orthorhombic silicon diselenide, Mg-for-Si substitution, sublattice concentration 1/12 by rVV10 (remark: doubtful) -> net spin moment of the cell 0.452 μB, largest spin moment on one atom 0.079 μB
Cd2KCsSb2 (space group P-3m1), Ag-for-Cd substitution, sublattice concentration 1/8 by DFT (r2SCAN) (remark: doubtful: the moment doesn't fit the electron count, so bands are partly filled on this k-mesh) -> net spin moment of the cell 0.539 μB, largest spin moment on one atom 0.046 μB
ZnLiCl3 (space group C2/m), neutral interstitial Cl, 30-atom simulation cell by rVV10 -> net spin moment of the cell 1 μB, largest spin moment on one atom 0.462 μB
Ag3PO4 (space group P-1), Co substituting for Ag (4-fold site), 1 in 12 by N12 (remark: doubtful: the moment doesn't fit the electron count, so bands are partly filled on this k-mesh) -> net spin moment of the cell 2.348 μB, largest spin moment on one atom 2.161 μB
Fe3Pt2Ni3 (space group Pmmm), neutral Ni vacancy (next to 4 Fe, 4 Ni and 4 Pt), 32-atom cell by DFT (PBEsol) (remark: doubtful) -> net spin moment of the cell 44.01 μB
NiTa2O6 (space group P42/mnm), Bi substituting for Ta, 1 in 8 by PBEsol+U -> net spin moment of the cell 8 μB, largest spin moment on one atom 1.767 μB
GaInScN3 (space group Cc), neutral In vacancy, 36-atom simulation cell by DFT-LDA -> net spin moment of the cell 3.001 μB, largest spin moment on one atom 0.464 μB
lanthanum ferrite (space group Pnma), As-for-O substitution (5-fold site), sublattice concentration 1/24 by hybrid DFT (HSE06) -> net spin moment of the cell 31 μB, largest spin moment on one atom 4.117 μB
manganese carbonate (space group P2/c), neutral C vacancy, 40-atom simulation cell by r2SCAN+rVV10 (remark: not the ground state) -> net spin moment of the cell 36 μB, largest spin moment on one atom 4.437 μB
Mo3WS2Se6 (space group Pm), Ta-for-Mo substitution (site 2 of 3), sublattice concentration 1/6 by r2SCAN+rVV10 (remark: doubtful: the moment doesn't fit the electron count, so bands are partly filled on this k-mesh) -> net spin moment of the cell 0.656 μB, largest spin moment on one atom 0.127 μB
calcium selenite (space group P21/c), P-for-O substitution (site 2 of 3), sublattice concentration 1/24 by vdW-DF-C09 -> net spin moment of the cell 1 μB, largest spin moment on one atom 0.636 μB
1T-hafnium disulfide (space group P-3m1), Gd-for-Hf substitution, sublattice concentration 1/9 by HISS (remark: doubtful) -> net spin moment of the cell 6.25 μB, largest spin moment on one atom 6.974 μB